monoclinic ZrO2 (P21/c), point defect Zn_Zr, charge -1, spin 1/2, about C1 symmetry, nucleus: O with 3 Zr at 2.07 to 2.18 Å, 2.39 Å from the atom with the most spin
functional: r2SCAN on HSE06 geometries
remark: this charge is never the stable one
quadrupole coupling eQVzz/h of ¹⁷O: -2.63 MHz
net spin on the atom (in its Voronoi cell): 0.186 electrons

monoclinic HfO2 (P21/c), nearest-neighbor S_O–W_Hf pair, charge +1, spin 1/2, on the O site with 4 Hf at a mean 2.20 Å, about C1 symmetry, nucleus: O with 1 W at 1.86 Å and 2 Hf at 2.12 to 2.21 Å, 1.86 Å from the atom with the most spin
functional: r2SCAN on HSE06 geometries
quadrupole coupling eQVzz/h of ¹⁷O: 2.42 MHz
net spin on the atom (in its Voronoi cell): 0.041 electrons